LAK on r²SCAN geometries run on low-density amorphous InGaZnO4 (5.53 g/cm³), H atom (neighbours Ga at 1.65 Å (which has 3 O), Zn at 1.75 Å (3 O); nearest O at 2.69 and 2.75 Å; H at 2.27 Å) at an O vacancy holding two H (charge +1; as two H on metals; the missing O was bonded to 2 In, 1 Ga and 1 Zn; nearest metals Ga at 1.7 Å, Zn at 2.0 Å, In at 2.6 Å, In at 2.9 Å and Ga at 3.1 Å) (remark: a learned potential made the glass; the structure isn't a minimum in HSE06; this form is never the stable one in HSE06) finished: ¹H Fermi contact hyperfine coupling = 38.4 MHz, ¹H hyperfine interaction along the principal axis of weakest coupling = 33.9 MHz, principal value of A(¹H) with the second-largest magnitude = 35.0 MHz, principal value of A(¹H) with the largest magnitude = 46.3 MHz
HSE06 on r²SCAN geometries run on a-In–Ga–Zn–O with cation ratio In:Ga:Zn = 1:2:1, H atom (neighbours Zn at 1.64 Å (which has 3 O), Zn at 1.73 Å (3 O); nearest O at 2.76 and 2.88 Å) at an O vacancy holding one H (charge 0; as H on metal; the missing O was bonded to 1 In and 2 Zn; nearest metals Zn at 1.8 Å, Zn at 1.8 Å, In at 2.6 Å, Ga at 3.3 Å and Ga at 3.7 Å) (remark: not checked against measurements; a learned potential made the glass; this form is never the stable one in HSE06) finished: ¹H Fermi contact hyperfine coupling = 35.9 MHz, ¹H hyperfine interaction along the principal axis of weakest coupling = 31.6 MHz, principal value of A(¹H) with the second-largest magnitude = 32.1 MHz, principal value of A(¹H) with the largest magnitude = 44.0 MHz
r2SCAN run on a-In–Ga–Zn–O with cation ratio In:Ga:Zn = 2:1:1, H atom (neighbours In at 1.95 Å (which has 4 O), In at 2.03 Å (6 O); nearest O at 2.60 and 2.66 Å) at an O vacancy holding one H (charge 0; as H on metal; the missing O was bonded to 3 In and 1 Zn; nearest metals In at 1.8 Å, Zn at 2.1 Å, In at 2.2 Å, In at 2.4 Å and Ga at 3.3 Å) (remark: not checked against measurements; a learned potential made the glass; it may ionize in a larger cell; this form is never the stable one in HSE06) finished: ¹H Fermi contact hyperfine coupling = 238 MHz, ¹H hyperfine interaction along the principal axis of weakest coupling = 237 MHz, principal value of A(¹H) with the second-largest magnitude = 238 MHz, principal value of A(¹H) with the largest magnitude = 241 MHz
r2SCAN run on a-In-Ga-O (cation ratio In:Ga = 1:2), H atom (neighbours Ga at 1.94 Å (which has 4 O), Ga at 2.15 Å (4 O); nearest O at 2.29 and 2.37 Å; H at 0.910 Å) at an O vacancy holding two H (charge +1; as H2; the missing O was bonded to 4 Ga; nearest metals Ga at 1.9 Å, Ga at 2.2 Å, Ga at 2.3 Å, Ga at 2.3 Å and Ga at 3.3 Å) (remark: not checked against measurements; a learned potential made the glass; this form is never the stable one in HSE06) finished: ¹H Fermi contact hyperfine coupling = 316 MHz, ¹H hyperfine interaction along the principal axis of weakest coupling = 309 MHz, principal value of A(¹H) with the second-largest magnitude = 311 MHz, principal value of A(¹H) with the largest magnitude = 329 MHz